Computed values

| crystal | symmetry | system | functional | remark | result |
|---|---|---|---|---|---|
| amorphous In-Ga-Zn-O (In:Ga:Zn = 1:2:1) | - | O atom (bonded to 3 Ga; 3.09 Å from the defect) at interstitial H (charge +1; as a hydroxyl; nearest metals Ga at 2.5 Å, Ga at 2.5 Å, Zn at 2.9 Å, In at 3.0 Å and In at 3.9 Å) | r2SCAN | not checked against measurements; a learned potential made the glass; without the cell's charged background, about 0.2 eV higher per unit of positive charge; with the core hole its sign may differ | initial-state O 1s core-level binding energy shift relative to the O average in the defect-free film 0.35 eV; change in the atom's initial-state O 1s binding energy on introducing the defect -0.08 eV |
| a single W adatom on Cu(111) under 1.5% of biaxial tension | - | - | PBEsol | the same calculation in r2SCAN+rVV10 missed its lab check on metal adatoms | E_ads (vs. isolated atom, negative = bound) -3.621 eV |
| magnesium aluminate spinel | - | Sc_Mg | HSE06 | less sure for a partly filled d or f shell; the host's gap may be too narrow; this method missed its lab check | ε(0/1+) − Ev 6.81 eV; Ec − ε(0/1+) 0.37 eV |
| clean Si(001)-2×1 | - | reaction SiH2Cl2(g) → SiHCl2* + H* (dissociative adsorption) at neighbouring atoms of two dimers in one row (bare Si and bare Si), 2.36 nm² cell | transition-state theory on rev-vdW-DF2//r²SCAN+rVV10 | r2SCAN+rVV10 missed its lab check on barriers; the path was followed in a higher electronic state | log10 k_ads→TS (k in s⁻¹) at 400 °C 9.4; log10 k_ads→TS (k in s⁻¹) at 600 °C 10.0 |
| Al3Ni2 | P-3m1 | He bound to the Ni vacancy, He coordinated by 8 Al and 5 Ni | r2SCAN | - | smallest ħω of the three localized He modes in a rigid host lattice 48 meV; ħω_2 of He in the frozen host (ω1 ≤ ω2 ≤ ω3) 65 meV; highest vibrational mode energy ħω of He (host atoms fixed) 69 meV |
| the aqueous cleavage of the Si-H bond of SiH2(SiH3)-H (a cluster model of silicon) by HF2⁻ with NH4⁺ | - | 3 further explicit waters, etchant at 1 mol/L, its parts already together, associative path | ωB97M-V/SMD//B3LYP-D4 | this method missed its lab check; the change with temperature is unreliable | Gibbs free energy barrier at 80 °C (largest rise from the reactants or any preceding minimum) 84.6 kJ/mol; log₁₀(k_TST/s⁻¹) per bond (80 °C, [preassociated etchant] = 1 M) 0.4 |
| reaction Mo(N(CH3)2)4(g) + 2 CH3CH2I(g) → Mo(s) + HN(CH3)2(g) + 2 CH2CHI(g) + 2 C2H6(g) + 2 CH2NH(g) + NH3(g) | - | - | ωB97M-V with measured sublimation enthalpies | this method missed its lab check | ΔHr at 298 K 0.82 eV |
| F-43m phase of ZnSe with In-for-Zn substitution at 6.25% of the Zn positions (doping level 1.4×10²¹ cm⁻³) | - | neutral dopants arranged periodically, fixed undoped r2SCAN cell, without spin-orbit interaction | LAK on r²SCAN geometries | not checked against measurements; its carriers are neither clearly free nor bound; the conduction band edge is ill-defined | doping-induced shift of the lowest majority-spin CBM sublevel -0.463 eV; share of spectral weight held by the lowest level resulting from the splitting of the majority-spin CBM 72 %; energy shift upon doping of the second-lowest majority-spin level of the split conduction band minimum 0.628 eV; majority-spin spectral weight of the second-lowest split conduction-band-edge level 27 % |
| amorphous In-Ga-Zn-O (In:Ga:Zn = 2:3:1) | - | O atom (bonded to 1 In and 2 Ga; 3.66 Å from the defect) at interstitial H (charge +1; as a hydroxyl; nearest metals Zn at 2.3 Å, Ga at 2.6 Å, In at 2.6 Å, In at 2.7 Å and Ga at 2.9 Å) | LAK on r²SCAN geometries | such values missed their lab check; a learned potential made the glass | ¹⁷O quadrupolar coupling constant C_Q 4.29 MHz |
| SiO2(101) (α-cristobalite, 4.9 single silanols/nm²) | - | reaction Ta-O-H* + InMe3 → Ta-O-InMe2* + CH4 (next cycle's ligand exchange; following O-H* + TaCl5 → O-TaCl4* + HCl and then O-TaCl4* + H2O → O-TaCl3(OH)* + HCl and then O-TaCl3(OH)* + H2O → O-TaCl2(OH)2* + HCl and then O-TaCl2(OH)2* + H2O → O-TaCl(OH)3* + HCl and then O-TaCl(OH)3* + H2O → O-Ta(OH)4* + HCl; the grafted Ta is bonded to one O and one OH of the surface), 1.63 nm² supercell | r²SCAN+rVV10 | - | length of the newly formed In–O bond in the product 2.23 Å |
| otherwise clean AlAs(110) surface | - | reaction Cl* → Cl(g) (desorption of a radical) at a surface Al atom, next to an unterminated As atom, 1.36 nm² supercell | r²SCAN+rVV10 | - | Al–Cl bond length in the reactant state, before scission 2.12 Å |
| AlCl on RuAl(110) with mixed Al/Ru termination | - | surface cell area 1.01 nm² | rev-vdW-DF2 | - | φ (coverage 1.0 nm⁻²) 5.37 eV; Δq_Bader per adsorbate (mean, negative for electron gain) at 1.0 nm⁻² 0.88 e; φ (coverage 7.9 nm⁻²) 5.65 eV; Δq_Bader per adsorbate (mean, negative for electron gain) at 7.9 nm⁻² 0.99 e; φ (coverage 8.9 nm⁻²) 5.58 eV; Δq_Bader per adsorbate (mean, negative for electron gain) at 8.9 nm⁻² 1.01 e |